{"compound": "NaY2CuS4", "space_group": "Cmcm", "method": "r2SCAN+D3(BJ)-ATM", "volume [Å³/atom]": 21.3}
{"compound": "AlGa3O6", "space_group": "Cm", "method": "PET-OMAD-S+D3(BJ) (machine-learned potential)", "energy of mixing from Al2O3 and Ga2O3 in the C2/m structure [meV/atom]": -4.637}
{"compound": "ordered Cd0.25Mg0.75Se0.25Te0.75", "space_group": "Pmm2", "system": "indium dopant on a magnesium site (next to 1 Se and 3 Te), site fraction 1/12", "method": "r2SCAN0", "remark": "doubtful: the step to a band edge, which was taken from another method's bands, may not hold here", "calculated gap between filled and empty levels [eV]": 0.787}
{"compound": "(100)-oriented Ag2GeS3 surface", "space_group": "Cmc2_1", "system": "film 11.7 angstroms in thickness", "method": "PBEsol+D3(BJ)", "ionization energy [eV]": 5.63}
{"compound": "(0001)-oriented TiW4 surface", "space_group": "R-3m", "system": "film 13.8 angstroms in thickness", "method": "EAM (force field)", "surface energy [J/m2]": 3.30}
{"compound": "(11-20)-oriented Al2NP surface", "space_group": "P3m1", "system": "film 8.6 angstroms in thickness", "method": "HSE06", "calculated smallest direct gap [eV]": 1.954}
{"compound": "Hf3ScN4", "space_group": "Pm-3m", "method": "WC", "remark": "doubtful: it includes the strain energy of another functional's geometry", "energy of mixing from HfN and ScN in the Fm-3m structure [meV/atom]": -54.75}
{"compound": "PbLa2TiO6", "space_group": "R-3", "system": "Bi substituting for Ti, 1 in 4", "method": "PET-OMat-S (machine-learned potential)", "substitution energy [eV]": 7.09}
{"compound": "cubic perovskite BaMoO3", "space_group": "Pm-3m", "method": "LDA", "density of states within about 0.4 eV of the Fermi level [states/eV per atom]": 0.389}
{"compound": "Cd2Hg2ZnS5", "space_group": "Imm2", "method": "Stillinger-Weber (force field)", "bulk modulus [GPa]": 69}
{"compound": "ordered SnS1.5Se0.5", "space_group": "Cm", "system": "atomically thin sheet, 1-layer slab", "method": "PBE+D3(BJ)", "remark": "doubtful", "electron affinity [eV]": 5.13}
{"compound": "In2GaAlAs4", "space_group": "P-42m", "system": "neutral In vacancy, 32-atom cell", "method": "PBE", "remark": "doubtful: the moment doesn't fit the electron count, so bands are partly filled on this k-mesh", "calculated gap between filled and empty levels [eV]": 0.000}
{"compound": "Nb6InSn", "space_group": "Pm-3", "system": "neutral antisite indium on the tin sublattice, 32-atom supercell, referenced to the pure elements", "method": "PBE", "remark": "doubtful: it includes the strain energy of another functional's geometry", "defect formation energy [eV]": 0.76}
{"compound": "Ni3Ru5Ge2Si2", "space_group": "Pm", "method": "PBEsol", "density of states within about 0.4 eV of the Fermi level [states/eV per atom]": 0.792, "energy of mixing from Ni4GeSi and Ru4GeSi in the Pmn21 structure [meV/atom]": 29.95}
{"compound": "CaMnSi", "space_group": "P4/nmm", "system": "neutral missing silicon atom, 24-atom supercell, referenced to the pure elements", "method": "SevenNet-0 (machine-learned potential)", "defect formation energy [eV]": 2.65}
{"compound": "CdGeI4", "space_group": "Pm", "system": "atomically thin sheet, 2 ML", "method": "PBE+D3(BJ)", "cleavage energy [J/m2]": 0.22}
{"compound": "Heusler LaCu2In", "method": "PBEsol", "density of states within about 0.4 eV of the Fermi level [states/eV per atom]": 0.421}
{"compound": "galena (PbS)", "space_group": "Fm-3m", "system": "(001) surface, 12.1 Å film", "expt.": "PbS (Fm-3m): electron affinity = 4.6 eV (300 K)", "method": "HSE06@PBE", "electron affinity [eV]": 3.05}
{"compound": "(110)-oriented mercury telluride surface", "space_group": "F-43m", "system": "film 11.5 angstroms in thickness", "method": "PBEsol", "surface energy [J/m2]": 0.20}
{"compound": "In3Se2S", "space_group": "Cm", "system": "atomically thin sheet, 2 ML", "method": "PET-MAD-S 1.6+D3(BJ) (machine-learned potential)", "cleavage energy [J/m2]": 0.31}
{"compound": "ordered BeSe0.75S0.25", "space_group": "P-43m", "system": "neutral interstitial oxygen, supercell of 64 atoms", "method": "PBEsol+D3(BJ)", "calculated widest gap near the Fermi level [eV]": 2.575, "calculated gap between filled and empty levels [eV]": 2.575}
{"compound": "IrSn4", "space_group": "Ccce", "method": "r2SCAN+SOC", "remark": "doubtful", "density of states within about 0.2 eV of the Fermi level [states/eV per atom]": 0.415}
{"compound": "spinel CuCrTiS4", "space_group": "Imma", "method": "PBEsol", "density of states within about 0.4 eV of the Fermi level [states/eV per atom]": 0.322, "spin polarisation near the Fermi level [%]": 30.52, "largest spin moment on one atom [μB]": 2.660}
{"compound": "Ti3VO8", "space_group": "Cmmm", "method": "LDA", "largest spin moment on one atom [μB]": 0.888}